harmonic transition-state theory on r2SCAN+rVV10//rev-vdW-DF2 predicts that the reaction chd* → cyclo[CH2CHCHCHCHCH]* + H* on Ir(111) precovered with 6.8 Cl per nm² (1.03 nm² cell, chd: 1,3-cyclohexadiene) (remark: the same calculation in rev-vdW-DF2 missed its lab check on clean surfaces' barriers; the barrier may be too high, as the path starts above the reactants' lowest state; the layer rearranges into a higher form than its reference, and a lower one may exist; any barrier to entering the layer is left out; may be too fast, as any rise to the separated fragments isn't counted) has a log10 of the reactive sticking probability at 300 °C, assuming no blocking by the layer of 0.0.
harmonic transition-state theory on rev-vdW-DF2 gives the reaction Ru(CH2CHCH2)2(cod)* → Ru(cyclo[CCH2CH2CHCHCH2CH2CH])(CH2CHCH2)2* + H* on Ru(0001) precovered with 7.5 CO per nm² (1.59 nm² cell, cod: 1,5-cyclooctadiene) (remark: this method missed its lab check on clean surfaces' barriers; the barrier may be too high, as the path starts above the reactants' lowest state; any barrier to entering the layer is left out; may be too fast, as any rise to the separated fragments isn't counted) a log10 of the reactive sticking probability at 300 °C, assuming no blocking by the layer of -1.6.
harmonic transition-state theory on optB88-vdW//rev-vdW-DF2 predicts that the reaction (CH3)2NNH2* → N(CH3)2* + NH2* on Rh(111) precovered with 1.9 (MeCp) per nm² (1.57 nm² cell) (remark: the same calculation in rev-vdW-DF2 missed its lab check on clean surfaces' barriers; any barrier to entering the layer is left out; may be too fast, as any rise to the separated fragments isn't counted) has a log10 of the reactive sticking probability at 300 °C, assuming no blocking by the layer of 0.0.
harmonic transition-state theory on optB88-vdW//rev-vdW-DF2 predicts that the reaction Mo(PhEt)2* → Mo(PhEt)* + PhEt* on Mo(110) precovered with 4.6 NH per nm² (1.75 nm² cell, PhEt: ethylbenzene) (remark: the same calculation in rev-vdW-DF2 missed its lab check on clean surfaces' barriers; the path may rise further; any barrier to entering the layer is left out; only an estimate, as no saddle converged; may be too fast, as any rise to the separated fragments isn't counted) has a log10 of the reactive sticking probability at 300 °C, assuming no blocking by the layer of -3.5.